Computed values

* anatase TiO2 (I41/amd), vanadium (V, which isn't a vacancy) on Ti's site, charge +2, spin 1/2, about C1 symmetry, nucleus: Ti with 6 O at 1.84 to 2.07 Å, 2.07 Å from the atom with the most spin: HSE06 (remark: not checked against measurements; a lower, rearranged state exists) CQ(⁴⁷Ti) 21.1 MHz, η 0.14